We ran r2SCAN with HSE06 band edges + a polaron self-interaction correction on a sodium substitutional on aluminum in YAG (yttrium aluminium garnet) (site 16a, first coordination shell 6 × O, average site–O distance 1.92 Å) (remark: a lower state may be missing; a charge may not be stable; such peaks were too low in GaN) and found that its luminescence peak if a centre of charge -1 captures an electron radiatively is 3.18 eV. When an O atom (neighbours Zn at 1.92 Å (which has 5 O), In at 2.07 Å (5 O), In at 2.10 Å (6 O)) in amorphous In-Ga-Zn oxide (In:Ga:Zn = 3:1:2) (defect-free, quenched sample 1, 1 eV broadening, energy scale calibrated to ZnO's measured peak) is calculated with r2SCAN with a full core hole (remark: such values missed their lab check; a learned potential made the glass), the oxygen K-edge photoabsorption onset (defined by σ reaching 0.25 Mb) is 531.34 eV, the centroid energy of the O K-edge absorption spectrum between 528 and 548 eV is 538.60 eV, the E_peak (O K-edge XAS, peak 1 of 3) is 532.9 eV, the O K-edge photoabsorption peak location (no. 2 of 3) is 535.1 eV and the O K-edge photoabsorption peak location (no. 3 of 3) is 545.1 eV. We ran r2SCAN-D4//ωB97X-D3(BJ) on the gas-phase dissociative electron attachment e⁻ + WOF4(AsH3) → WOF4⁻ + AsH3 (remark: not checked against measurements) and found that its thermodynamic threshold (T = 0 K) is -1.71 eV. We ran r2SCAN+rVV10 on polar o-phase HfO2 (Pca2_1) doped with Y on 6.25% of cation sites, with 1.56% of the O sites vacant for charge compensation and a further 3.12% vacant uncompensated (zero pressure, one Hf30Y2O61 SQS) (remark: an electronic state is unsure) and found that its calculated density is 10.129 g/cm³ and its effective polar phonon wavenumber is 312 1/cm. We ran RPBE//rev-vdW-DF2 on the loss of SiCl from cyclo[C(CH2CH3)(SiCl)CHCHCHCH](a) to give EtCp(a) + SiCl(a) on NiSi2 (Si-terminated (111) surface) (remark: no saddle, as the path falls straight to the products) and found that its energy barrier of the proposed pathway from the adsorbed reactant is 0.23 eV. When a pair made of a hydrogen interstitial defect and a tin substitutional on hafnium in monoclinic hafnium dioxide (charge 0, spin 1/2, about C1 symmetry, nucleus: O with 3 Hf at 2.12 to 2.22 Å and 1 Sn at 2.34 Å, 2.34 Å from the atom with the most spin) is calculated with r2SCAN on HSE06 geometries (remark: this charge is never the stable one), the eQV_zz/h at the ¹⁷O nucleus is -0.89 MHz and the Voronoi spin population of the atom is 0.061 electrons. We ran r2SCAN+rVV10 on the reaction MoO2Br2 → MoO2Br* + Br* at a full inhibitor layer of bis(dimethylamino)dimethylsilane (bound by SiMe2(NMe2)2 → SiC6H17N2* + ½ H2; 2.0 per nm²) on clean Mo(110) surface (1.54 nm² supercell) (remark: not checked against measurements; from a constrained structure, not a true saddle; the inhibitors move aside, over an unknown barrier; the top may be a constrained point on the way into the layer) and found that its ΔE_TS (vs. separated reactants) is -1.43 eV. When the reaction [C4H7O]* + MoO2Cl2 → Cl* + [C4H7O]MoO2Cl* at a full inhibitor layer of butanal (bound by butanal → C4H7O* + ½ H2; 5.6 per nm²) on pristine (100) surface of TiN (1.78 nm² supercell) is calculated with optB88-vdW//r2SCAN+rVV10 (remark: not checked against measurements; the top may be a constrained point on the way into the layer), the ΔE_TS (vs. separated reactants) is 0.40 eV. We ran ωB97X-D3(BJ) on gaseous SiHF2I⁻ (doublet, anion of: difluoroiodosilane) and found that its unpaired spin population on hydrogen from Hirshfeld analysis is 0.05, its minimum stockholder (Hirshfeld) spin population at an individual F atom is 0.03, its highest fluorine atomic spin population (Hirshfeld) is 0.08 and its unpaired spin population on iodine from Hirshfeld analysis is 0.26. We ran rev-vdW-DF2 on Te substituting for Se in free-standing monolayer GaSe and found that its equilibrium charge state at midgap is 0.00 e. When an O atom (neighbours Ga at 1.85 Å (which has 4 O), Zn at 1.92 Å (4 O), Zn at 2.15 Å (4 O), Zn at 2.19 Å (4 O); 3.6 Å from the defect) at an O vacancy holding one H (charge -1; as H on metal; the missing O was bonded to 1 In, 1 Ga and 1 Zn; nearest metals Ga at 1.8 Å, Zn at 2.0 Å, In at 2.5 Å, Zn at 3.0 Å and Zn at 3.3 Å) in a-In–Ga–Zn–O with cation ratio In:Ga:Zn = 2:1:2 is calculated with r2SCAN ΔSCF (remark: not checked against measurements; a learned potential made the glass; it may ionize in a larger cell; metals trap two of the electrons, and in HSE06 such forms are almost never as stable as charge +1; includes a lasting rearrangement of the glass; without the cell's charged background, about 0.2 eV higher per unit of positive charge), the O 1s core-level binding energy shift relative to the O average in the defect-free film is 0.63 eV. When the CoF2⁺ + OH⁻ channel in the electron-impact ion-pair dissociation of gas-phase CoF2(OH) is calculated with CCSD(T)//ωB97X-D3(BJ) (remark: not checked against measurements), the thermodynamic threshold (T = 0 K) is 11.62 eV.